crystal; space group; system; theory; remark; result
Mn2Ge; P6_3/mmc; dilute Ti solute; r²SCAN; it replaces Mn; "enthalpy of solution at saturation 0.40 eV; volume change ΔV 0.8 Å³ per solute atom; magnetic moment m of the solute 0.6 μB"
InAs0.622Sb0.378; F-43m; random alloy; HSE; -; "theoretical E_g (with SOC) 0.09 eV; theoretical band-gap bowing 0.67 eV"
monoclinic HfO2; P21/c; F on O's site next to interstitial H; HSE; -; "(2+/0) transition level above the valence band 3.77 eV; (2+/0) transition level below the conduction band 1.92 eV; (0/2-) transition level above the valence band 5.52 eV; (0/2-) transition level below the conduction band 0.16 eV"
Cu2O; P21/m; (120) surface, ending in half a plane of Cu over O; r²SCAN; -; out-of-plane displacement of outer copper atoms (positive away from the slab centre) -1.69 angstrom
NaOH (caustic soda); P2_1/m; (1 1 0) face, outermost layer H, subsurface NaO, from the bulk band edges; HSE; -; electron affinity χ -0.53 eV
K4ZnAs2; R-3m; K on Zn's site; DD-RSH-CAM; -; "(0/1-) acceptor level above the valence band 1.93 eV; (0/1-) acceptor level below the conduction band 0.14 eV"
UAsP; P4/nmm; (100) surface, ending in UAsP over UAsP; r²SCAN; -; μ_loc (topmost U atoms) 1.90 μB
cubic diamond (carbon); -; beryllium–sulfur complex (Be_C–S_C); HSE; -; "E_bind for E_F at the VBM (isolated defects minus complex) 2.70 eV; E_bind for E_F at midgap (isolated defects minus complex) 5.91 eV; E_bind for E_F at the CBM (isolated defects minus complex) 1.90 eV; E_bind for neutral defects (isolated defects minus complex) 9.02 eV"
zircon-type ZrSiO4; -; fluorine–phosphorus complex (F_O–P_Si); HSE; shallow levels aren't counted; max. stable charge state 2 e
Rb2PtCl6 (rubidium chloroplatinate); Fm-3m; nickel incorporated on the platinum sublattice; r2SCAN+rVV10 with HSE06 band edges; further charges may be stable; "zero-phonon energy for hole capture at a centre of charge -1 2.18 eV; E_rel (h⁺ capture at q = -1) 0.67 eV; average phonon energy for hole capture in charge state -1 21 meV; Huang–Rhys factor S (lower bound, hole capture, q = -1) 32.2; classical nonradiative hole-trapping barrier (defect charge -1 before capture) 0.84 eV; free-to-bound emission peak (radiative hole capture, initial q = -1) 1.51 eV"
Ca6HfO8; Fm-3m; chlorine incorporated on the oxygen sublattice, site 24e, (x, y, z) = (0.22, 0, 0), μ limit with the lowest defect E_form; r2SCAN with HSE06 band edges; further charges may be stable; energy of formation for net charge +1 with the electron chemical potential at the VBM -3.08 eV
C8H8CdN6S2; P21/c; neutral S vacancy, S-rich; r2SCAN+rVV10; -; "E_f (unrelaxed) 1.65 eV; total magnetic moment change ΔM 0.0 μB"